Calculated properties

[PBEsol ΔSCF on r²SCAN+rVV10 geometries] bare Mo(110), surface Mo atom (bonded to 10 Mo, and to Si of the adsorbate; 0.1 Å above the adsorbate-free surface's top heavy atom) beside reacted SiMe3(NMe2) (split into C4H12NSi (on Mo) and CH3 (on Mo)), coverage 0.89 per nm² (remark: its lab check passed, but had no case like this; other products may be lower): EB(Mo 3d5/2) (EF = 0, calibrated to one experimental line) = 227.79 eV, Mo 3d5/2 core-level shift with respect to the substrate line = -0.11 eV
[RPBE on r²SCAN+rVV10 geometries] single Ta atom on free-standing monolayer 1H-WSe2 with one Se of the top layer substituted by O (remark: not checked against measurements; the highest hop lies on one face, not in the crossing; assumes that the spin changes freely; a lower state that displaces an atom of the sheet isn't counted): through-plane migration barrier across the sheet from the deepest site = 2.26 eV
[transition-state theory on r²SCAN+rVV10] amorphous Al2O3 with 7.2×10¹⁴ OH/cm², WCl5 adsorbed on a full inhibitor layer of aniline (bound by aniline + OH* → C6H6N* + H2O; 4.5 per nm²), less one molecule per cell,, A = 1.11 nm², P = 10 Pa (remark: not checked against measurements; one patch of a glass that a learned potential made; the slab has a lower form; with estimated vibrations): log10 of the equilibrium fractional coverage of the molecular (non-dissociated) precursor state at 400 °C, ignoring its reactions = -8.6
[r²SCAN] PVZr in Pnma, relaxed using the r2SCAN functional, b the shortest axis and c the longest: ballistic-limit conductance per cross-sectional area, current crossing the (001) plane = 0.344 ×10¹⁵ S/m², ballistic-limit conductance per cross-sectional area, current crossing the (100) plane = 0.367 ×10¹⁵ S/m², ballistic-limit conductance per cross-sectional area, current crossing the (010) plane = 0.323 ×10¹⁵ S/m², ballistic-limit conductance per cross-sectional area, current crossing the (110) plane = 0.329 ×10¹⁵ S/m², ballistic-limit conductance per cross-sectional area, current crossing the (101) plane = 0.358 ×10¹⁵ S/m², ballistic-limit conductance per cross-sectional area, current crossing the (011) plane = 0.320 ×10¹⁵ S/m²
[ωB97M-V/SMD//B3LYP-D4] aqueous Si-N bond scission in SiH(OH)2-NHSiH3 (a cluster representing silicon nitride) by HF in the presence of H3O⁺, 1 M pre-complexed etchant, +3 explicit H2O, associative route (remark: this method missed its lab check; ωB97M-V's Si-N barriers are far below those from measured etch rates): maximum Gibbs energy rise from the reactants or any minimum to a later transition state at 25 °C = 24.5 kJ/mol, log₁₀(k_TST/s⁻¹) per bond (25 °C, [preassociated etchant] = 1 M) = 8.5
[GGA-PBEsol] HfO2:Ce (Pca2₁, Ce on 25% of cation sites), 0 GPa, one Hf24Ce8O64 quasirandom supercell, spatially uniform +P to −P switching, cross-plane oxygen motion through Pbcm (remark: not checked against measurements): polarisation switching barrier = 153.7 meV per formula unit, E_reversed − E_initial (dopants fixed in place) = 1.5 meV per formula unit, Ps along c (ΔP/2) = 76.7 μC/cm²
[HSE06-D3(BJ)//r²SCAN+rVV10] dimer-reconstructed Si(100)-(2×1) surface with each dimer atom capped by one Cl, etch step (*Si)2GeCl2 → the surface without it + GeCl2(g) (GeCl2 leaving; once the site has reacted with 1 Cl2; Ge in place of the reacting Si atom), surface unit cell of 1.18 nm² (remark: r2SCAN+rVV10 missed its lab check on barriers; includes the strain of a crowded layer): Ea = 1.10 eV, reverse activation energy from the adsorbed products = 0.66 eV
[r²SCAN] amorphous InGaZnO4 (cooled at 3 K/ps), 24 Ga atoms, defect-free, quenched sample 8 (remark: not checked against measurements; a learned potential made the glass): initial-state ΔBE(Ga 1s), avg. of the 16 atoms bonded to 4 O vs. avg. of all Ga = -0.02 eV, initial-state ΔBE(Ga 1s), avg. of the 7 atoms bonded to 5 O vs. avg. of all Ga = 0.02 eV
[transition-state theory on r²SCAN-D4//ωB97M-V] gas-phase reaction In(OiPr) → InH + Me2CO (remark: not checked against measurements; the saddle lies below the separated products): log10 k_uni (s⁻¹) in the high-pressure limit at 200 °C = 0.3, log10 k_uni (s⁻¹) in the high-pressure limit at 300 °C = 2.9, log10 k_uni (s⁻¹) in the high-pressure limit at 400 °C = 4.4
[ωB97M-V/SMD//B3LYP-D4] aqueous cleavage of the Si-Si bond of Si(OH)-Si at a corner of a ten-atom cage cut from silicon and capped with H, as on a (111) face (a cluster model of silicon) by HF, associative pathway, 3 additional explicit waters, etchant concentration 1 mol/L (remark: this method missed its lab check): electronic energy of the reactant complex relative to the isolated reactants = -33.2 kJ/mol, electronic energy of the first saddle point (Si–F bond making with 2 H transfers) relative to the separated-reactant asymptote = 4.9 kJ/mol, electronic energy of INT1 (adduct) relative to the isolated reactants = -0.5 kJ/mol, electronic energy of IM2 (bond cleaved, new group attached to the centre) with respect to the isolated reactants = 35.0 kJ/mol, ΔE‡ of TS3 for 2 H transfers, measured from the separated reactants = 42.6 kJ/mol, electronic energy of the product complex relative to the isolated reactants = -117.8 kJ/mol
[scalar-relativistic LDA] Cl + Sn system (two neutral atoms in free space), lowest electronic state found, head-on collision, vs. center-of-mass energy (remark: not checked against measurements): closest-approach distance at 1 eV = 1.754 Å, closest-approach distance at 3 eV = 1.694 Å, closest-approach distance at 10 eV = 1.557 Å, closest-approach distance at 30 eV = 1.354 Å, closest-approach distance at 100 eV = 1.069 Å, closest-approach distance at 300 eV = 0.816 Å
[CCSD(T)//ωB97X-D3(BJ)] gas-phase reaction e + MoH2F3 → MoH2F2⁺ + F + 2e with rearrangement of the fragment ion (remark: not checked against measurements): thermodynamic threshold energy at 0 K = 13.33 eV